DFT results

* InP(110) surface carrying 2.7 adsorbed iodine atoms per nm², with no adsorbates beforehand, reaction HI(g) → I(surface) + 1/2 H2(g), 1.47 nm² slab cell: HSE06//r2SCAN+rVV10 (remark: r2SCAN+rVV10 missed its lab check on metals; a rebuilt layer, which a real surface needn't reach) average reaction energy from zero to this coverage -1.10 eV
* aqueous etching reaction in which HF acts with HCl to split the Si–N bond of Si(NH2)F2-NHSiH3 (a model cluster for Si3N4), associative route in 1 M pre-associated etchant with 3 extra explicit solvent waters: r2SCAN-D4/SMD//B3LYP-D4 (remark: this method missed its lab check; the change with temperature is unreliable; probably overstates the barrier, as another protonated group would leave first; ωB97M-V's Si-N barriers are far below those from measured etch rates) log10 of the pseudo-first-order Eyring rate constant per bond in s⁻¹ at 80 °C and 1 mol/L preassociated etchant 4.8
* SnF4(001), reaction SnBr2* + 2 F* → Sn vacancy + SnF2Br2(g) at a top Sn atom (originally bonded to 6 F), 1.65 nm² cell: rev-vdW-DF2//r2SCAN+rVV10 (remark: not checked against measurements; a state may be metastable) energy required for desorption of the etch product 2.15 eV
* a-In-Zn-O (cation ratio In:Zn = 1:3), Zn atom (bonded to 4 O; 2.63 Å from the defect) at interstitial H (charge -1; as a hydroxyl; nearest metals In at 2.5 Å, Zn at 2.5 Å, Zn at 2.6 Å, Zn at 2.6 Å and Zn at 2.7 Å): HSE06 on r2SCAN geometries (remark: such values missed their lab check; a learned potential made the glass; it may ionize in a larger cell; metals trap two of the electrons, and in HSE06 such forms are almost never as stable as charge +1; includes a lasting rearrangement of the glass) QCC C_Q for Zn-67 23.2 MHz
* a-Ga-Zn-O (cation ratio Ga:Zn = 1:5), O atom (bonded to 1 Ga and 3 Zn; 3.64 Å from the defect) at an O vacancy holding two H (charge +2; as one H on metal and a hydroxyl; the missing O was bonded to 2 Ga and 1 Zn; nearest metals Ga at 1.7 Å, Zn at 2.0 Å, Ga at 2.9 Å, Zn at 3.0 Å and Ga at 3.3 Å): r²SCAN (remark: such values missed their lab check; a learned potential made the glass) ¹⁷O QCC (C_Q) -2.91 MHz, quadrupole asymmetry parameter η 0.65
* adsorbate-free Cu (111) facet, surface Cu atom (bonded to 9 Cu, and to Nb of the adsorbate; level with the adsorbate-free surface's top heavy atom) beside intact adsorbed NbF5, surface concentration Γ = 1.14 nm⁻²: r2SCAN+rVV10 shortest Cu–Cu bond length 2.48 Å, largest bonded Cu–Cu distance 2.53 Å, Cu(surface)-Nb(adsorbate) bond distance 3.06 Å
* amorphous In-Ga-Zn oxide (In:Ga:Zn = 2:3:1), O atom (bonded to 2 In, 1 Ga and 1 Zn; 2.76 Å from the defect) at an O vacancy with one H 6.0 Å away (charge -1; as H on metal; the missing O was bonded to 1 In and 2 Ga; the metals nearest to the vacant site are In at 2.0 Å, Zn at 2.3 Å, Ga at 2.5 Å, Ga at 3.0 Å and In at 3.1 Å): r²SCAN (remark: such values missed their lab check; a learned potential made the glass; it may ionize in a larger cell; metals trap two of the electrons, and in HSE06 such forms are almost never as stable as charge +1) ¹⁷O QCC (C_Q) 3.14 MHz, quadrupole asymmetry parameter η 0.69
* amorphous HfO2 on monolayer WS2, Hf atom (bonded to 5 O at 1.90 to 2.12 Å; 2.2 Å from the defect's centre; 5.2 Å into the amorphous HfO2 from the interface) at an O vacancy (charge +2; 3.2 Å into the amorphous HfO2 from the interface) in a stack: HSE06 on HSE06+D3(BJ) geometries (remark: one small model of the interface) q_IAO(Hf) in the ground state 1.53 e
* Ru-doped 2H-WSe2 (P63/mmc) with 4.17% of W sites substituted (6.7×10²⁰ cm⁻³), no SOC, bulk layered, periodic neutral dopants at the undoped r2SCAN+rVV10 lattice constants, mm2 site: HSE06 on r2SCAN+rVV10 geometries (remark: not checked against measurements; another form is close in energy, and other methods may prefer it) energy of the conduction-band valley on the K→H line at 0.25 of its length relative to the CB minimum, undoped host 0.257 eV, doping-induced change in the separation from the CB minimum of the conduction valley at 0.25 of the way from K to H 0.076 eV, depth of the valence valley at K below the valence band edge in the undoped host 0.190 eV, doping-induced change in the energy separation between the valence band maximum and the valence valley at K -0.025 eV
* HfZrO4 (space group Pc, No. 7), Sc-vacancy pair (Sc_Hf–V_O), O site, 2 Hf + 1 Zr neighbours at a mean 2.11 Å, net moment 0 μB at charge +1 and 1 μB at charge 0: HISS configuration-coordinate difference ΔQ between the q = +1 and q = 0 equilibrium geometries 2.86 amu^½ Å, max. atomic displacement, +1/0 0.21 Å
* amorphous In-Ga-Zn oxide (In:Ga:Zn = 1:4:1), Ga atom (bonded to 4 O at 1.82 to 1.96 Å), defect-free, quenched sample 7: HSE06 on r2SCAN geometries (remark: such values missed their lab check; a learned potential made the glass) ⁷¹Ga quadrupole coupling C_Q (eQV_zz/h) -26.8 MHz
* TiN (space group Fm-3m, No. 225), B step (close-packed, with a triangular microfacet) on the Ti-ended (111) surface, (221) vicinal, unreconstructed one-layer step, 8.6 Å wide terraces, PBEsol lowest-energy edge termination at midpoint chemical potentials, least-coordinated Ti having 3 neighbours, Δn(N) = +0.67 per period vs. bulk and terraces: PBEsol (remark: the same calculation in r2SCAN+rVV10 missed its lab check; the unreconstructed terrace may be unstable against steps) step energy per repeat unit at the midpoint of the pure-element chemical potential limits -529 meV, formation energy per unit length of step edge (chemical potentials centered between the pure-element bounds) -177.5 meV/Å, formation energy per step period at the chemical potential of elemental titanium 767 meV, formation energy per step period at the chemical potential of elemental nitrogen -1824 meV
* N(CH3)3 adsorbed on Al/Cu-terminated η2-CuAl(001) (axes b < c < a): optB88-vdW//rev-vdW-DF2 (remark: the same calculation in rev-vdW-DF2 missed its lab check) adsorbate binding energy (negative = attractive) -1.31 eV, formation energy taking CH4(g), NH3(g) and H2(g) as reference states 1.30 eV
* beta-Ga2O3 (space group C2/m, No. 12), Ca-H pair (Ca_Ga–H_i), lowest-energy configuration for each charge state: HSEsol (remark: the supercell may bias an open shell's anisotropy; not checked against measurements) ∂E^f/∂ε_biax, (001) plane, tensile ε > 0, q = +1, EF = VBM -229 meV/%, ∂E_form/∂ε for [100] uniaxial loading with free lateral relaxation, tensile strain positive, charge +1, Fermi energy at the VBM -63 meV/%
* ZrSiO4 (space group I41/amd), interstitial Pd: r2SCAN with HSE06 band edges (remark: a lower state may be missing; less sure for a partly filled d or f shell; a charge may not be stable; the carriers may be the host's own; the host's gap may be too narrow) trap level Et − Ev (2−/3−) 6.37 eV, trap depth Ec − Et (2−/3−) 0.07 eV
* CdCl2 (top)/HfSe2 (bottom) bilayer with antiparallel alignment and AbC BaC stacking, stacking written from the bottom layer up, anion sites capitalized, lattice mismatch fully accommodated by strain: r2SCAN+rVV10 (remark: not checked against measurements) stacking energy with respect to AbC AcB 7.86 meV per unit cell, interlayer gap Δz between the interfacial atomic planes 3.155 Å, electrostatic potential step Δφ across the slab (vacuum above minus below) 38.0 mV, interlayer shear frequency ωS in the rigid-layer model 12.7 cm⁻¹, interlayer breathing mode of rigid layers 28.8 cm⁻¹, bottom-to-top interlayer electron transfer Δn -0.85 ×10¹² cm⁻²
* reaction of H3PO4 with Zr(OH)3–OZr(OH)3 (model compound for ZrO2) that cleaves the Zr–O linkage in aqueous solution, 2 added explicit waters, c(etchant) = 1 mol/L, via initial addition of the new group to the metal: r2SCAN-D4/SMD//B3LYP-D4 (remark: this method missed its lab check; another path, with a much lower barrier, may be taken instead; the metal has fewer neighbors than in many solids, so may react far more easily than its film; the metal may hold too few waters; ωB97M-V's barriers on metals are below measured ones; forms with a further bridge, which can be much lower, were left out) Gibbs free energy of activation ΔG‡ at 25 °C for the greatest climb from the reactants or any previously reached minimum 43.7 kJ mol⁻¹, log₁₀(k_TST/s⁻¹) per bond (25 °C, [etchant] = 1 M) 5.1
* (100)-cut slab of B1-MgO (Fm-3m) with 7 cationic layers and vacuum on both sides, 1 Ba_Mg in a bare 3×3 cell of 79 Å², dopants in the innermost layers: r2SCAN+rVV10 (remark: not checked against measurements; the k-mesh can miss a band edge) E_vac − E_VBM averaged over both surfaces 4.88 eV, EA (average of both surfaces) 1.21 eV, calculated band gap (counting any surface states) 3.7 eV
* hydroxylated monoclinic HfO2 (-111) facet with 2.3 terminal OH and 2.3 μ-OH groups per nm², F atom (bonded to Hf of the surface) of intact adsorbed SF4, surface concentration Γ = 0.76 nm⁻²: r2SCAN+rVV10 (remark: partly dissociated, with a bond stretched by over 18%; at best metastable, as a reacted form is lower) r(F_ads–Hf_surf) 2.09 Å, vertical distance above the highest heavy atom of the adsorbate-free surface 0.3 Å
* amorphous HfSiO4, reaction Si-O + HCl → Si-Cl + H-O of one molecule with one Si-O bond, at one 1.65 Å bond picked as typical, with the attacked Si bonded to 4 O, and the leaving O to 1 Si and 2 Hf at angles of 125° and 137° to the bond: r2SCAN on r2SCAN+rVV10 geometries (remark: the same calculation in r2SCAN+rVV10 missed its lab check on reaction energies; a learned potential made the glass; other bonds change too; the search is unsure in glasses with a metal) product-state energy with the free molecule plus empty glass as the zero of energy (negative = more stable) 1.28 eV
* hydroxylated anatase TiO2(001), with 4.7 terminal OH per nm², reaction O-H* + Ti(NEt2)4 → O-Ti(NEt2)3* + HNEt2 (first ligand exchange), 1.28 nm² cell: rev-vdW-DF2//r2SCAN+rVV10 (remark: not checked against measurements) E(separated products) − E(separated reactants) -1.35 eV, energy change from the separated reactants to the separated products, at the energetically preferred site found -1.74 eV, pre-desorption reaction energy, from separated reactants to adsorbed products -1.51 eV, energy needed to release the adsorbed product into the gas phase 0.16 eV
* adsorbate-free Ir (111) facet, surface Ir atom (bonded to 9 Ir, and to C of the adsorbate; 0.1 Å above the adsorbate-free surface's top heavy atom) beside intact adsorbed RuCp2, surface concentration Γ = 0.98 nm⁻²: PBEsol ΔSCF on r2SCAN+rVV10 geometries (remark: its lab check passed, but had no case like this; partly dissociated, with a bond stretched by over 18%; at best metastable, as a reacted form is lower) binding energy of the Ir 4f7/2 photoemission line (zero at the Fermi level, calibrated using one measured line) 60.51 eV, XPS chemical shift of Ir 4f7/2 from the substrate component -0.30 eV
* Ni3Si (space group Pm-3m, No. 221), La diffusing by the vacancy mechanism, Ni-site substitutional–vacancy pair, vacancy also on the Ni site: RPBE on r2SCAN geometries (remark: not checked against measurements; the host rearranges differently round the pair and the lone vacancy; in the lowest pair an atom of Si has filled the Ni vacancy and left its own site empty) impurity–vacancy binding energy (positive if attractive) 2.07 eV
* rutile GeO2, Fe interstitial (Fe_i): r²SCAN (remark: this charge state isn't settled) QTAIM charge of the Fe atom with the defect in the +4 charge state 1.76 e, QTAIM charge of the Fe atom with the defect in the +2 charge state 1.18 e